First-principles data

RhIn3 (No. 136) was studied in r2SCAN+rVV10, where its crystal density equals 8.49 g/cm^3, its energy above the convex hull of competing phases equals -36 meV atom⁻¹, its atomization energy per atom equals 3.83 eV per atom and its DOS(EF) equals 0.19 per eV per atom.
Within r2SCAN+U, MnFeNb4O12 (P21212) is found to have a V/N of 11.7 Å3/atom.
the Hf3Ge(001) surface (No. 86) was studied in r2SCAN+rVV10, where its surface energy σ equals 2.22 J/m2.
Within hybrid DFT (HSE06), Cu2ZnIn2S5 (No. 20) is found to have a computed band gap Eg of 1.45 eV.